Simulation summary

r²SCAN+rVV10 predicts that Ra₂Cu₂NpSe₅ (C2/m) has a density-of-states mass of conduction electrons of 7.3 m₀, an electron effective density of states (Nc) at 300 K of 5e+20 cm^-3, an energy separation to the next conduction band of the same spin of 0.04 eV, an effective mass of a hole (m*h) of 1.2 m₀, a valence band DOS mass of 1.5 m₀ and a hole effective density of states (Nv) at 300 K of 4.8e+19 cm^-3. r2SCAN gives NaGe₂O₂(AsO₄) (C2/c) a density-of-states mass of conduction electrons of 1.8 m₀, an electron effective density of states (Nc) at 300 K of 6e+19 cm^-3, an energy separation to the next conduction band of 0.41 eV, an effective mass of a hole (m*h) of 4.0 m₀, a valence band DOS mass of 6.5 m₀ and a hole effective density of states (Nv) at 300 K of 4.1e+20 cm^-3. r2SCAN gives RbKTeF6 (P3) a density-of-states mass of conduction electrons of 6.6 m₀, an electron effective density of states (Nc) at 300 K of 4.3e+20 cm^-3, an energy separation to the next conduction band of 0.23 eV, an effective mass of a hole (m*h) of 9.9 m₀, a valence band DOS mass of 13 m₀ and a hole effective density of states (Nv) at 300 K of 1.2e+21 cm^-3. r²SCAN+rVV10 predicts that C₁₃H₁₂S₂ (P2₁2₁2) has a density-of-states mass of conduction electrons of 6.0 m₀, an electron effective density of states (Nc) at 300 K of 3.7e+20 cm^-3, an energy separation to the next conduction band of 0.00 eV, an effective mass of a hole (m*h) of 4.2 m₀, a valence band DOS mass of 6.1 m₀ and a hole effective density of states (Nv) at 300 K of 3.8e+20 cm^-3. r²SCAN+rVV10 predicts that C13H15NO5S (P-1) has a density-of-states mass of conduction electrons of 3.6 m₀, an electron effective density of states (Nc) at 300 K of 1.7e+20 cm^-3, an energy separation to the next conduction band of 0.03 eV, an effective mass of a hole (m*h) of 5.9 m₀, a valence band DOS mass of 5.9 m₀ and a hole effective density of states (Nv) at 300 K of 3.6e+20 cm^-3. r²SCAN+rVV10 predicts that C₂H₁₄B₂N₂ (P2₁/c) has a density-of-states mass of conduction electrons of 1.4 m₀, an electron effective density of states (Nc) at 300 K of 4.2e+19 cm^-3, an energy separation to the next conduction band of 0.27 eV, an effective mass of a hole (m*h) of 7.8 m₀, a valence band DOS mass of 12 m₀ and a hole effective density of states (Nv) at 300 K of 1e+21 cm^-3. r2SCAN gives MgPaSbO6 (P-31c) a density-of-states mass of conduction electrons of 5.2 m₀, an electron effective density of states (Nc) at 300 K of 3e+20 cm^-3, an energy separation to the next conduction band of 0.03 eV, an effective mass of a hole (m*h) of 2.1 m₀, a valence band DOS mass of 8.1 m₀ and a hole effective density of states (Nv) at 300 K of 5.8e+20 cm^-3. r²SCAN+rVV10 predicts that WMo2Te2Se4 (P3m1) has a density-of-states mass of conduction electrons of 2.2 m₀, an electron effective density of states (Nc) at 300 K of 8e+19 cm^-3, an energy separation to the next conduction band of 0.01 eV, an effective mass of a hole (m*h) of 0.87 m₀, a valence band DOS mass of 1.7 m₀ and a hole effective density of states (Nv) at 300 K of 5.5e+19 cm^-3.